First-principles data

compound; system; theory; remark; result
threefold-coordinated Si with two C and one O neighbours near the SiO2/3C-SiC(001) interface; 0.8 Å into the 3C-SiC from interface 1, total charge 0, reaction: Si• + HF → Si-F + H; HSE06; "one path at one site in one model; the released atom ends up bonded, not free; not checked against measurements"; "energy of the initial state with respect to the neutral dangling bond plus free HF -0.15 eV; energy of the transition state with respect to the neutral dangling bond plus free HF 1.42 eV"
SiO2 on fully strained Si0.5Ge0.5(001) (a_∥ = a_Si); Si dangling bond (backed by two Si and one Ge, a centre of the Pb family) near the interface, 0.9 Å into the Si0.5Ge0.5 from interface 1, total charge 0, reaction: Si• + HF → Si-F + H; r2SCAN; "one path at one site in one model; the released atom ends up bonded, not free; an end point may not be fully relaxed; not checked against measurements"; energy of the initial state with respect to the neutral dangling bond plus free HF -0.30 eV